Calculated properties

[ωB97X-D3(BJ)] gaseous LuBr⁺, doublet, cation of: lutetium monobromide: Lu-Br distance = 2.414 Å